DFT results

compound, symmetry, case, theory, result
VHf2Te6, "C2/m, No. 12", "two-dimensional crystal, 2-layer", r2SCAN+D3(BJ), work function 5.3 eV
PbCdSeTe, R3m, "As substituting for Te, 1 in 7", r2SCAN, substitution energy 1.8 eV